Computed values

1. CaInI3 [Cmcm]: r²SCAN+rVV10 formation energy -1.3 eV per atom
2. glaserite-type V<sub>2</sub>ScK<sub>3</sub>O<sub>8</sub>: PBE formation energy -2.6 eV per atom